Calculated properties

A F_Se center in hafnium(IV) selenide (HfSe2) (space group P-3m1) was studied in a hydrogen-like model (on r²SCAN+rVV10's band mass) (remark: a hydrogen-like estimate), where its donor level below the CBM (HSE06) equals 0.01 eV and its distance of the deepest charge transition level from the closer band edge, calculated with HSE06 equals 0.01 eV.

V5Mn6Ga (space group Immm) (j: 1.0, double counting: fixed, kelvin: 600) was studied in r²SCAN+DMFT at 600 K with J = 1 eV and a fixed double counting, where its minimum of the magnetic-ion character at the VBM and at the CBM (DMFT, 0 if gapless or if the gap is set by a wide band) equals 0.00 %.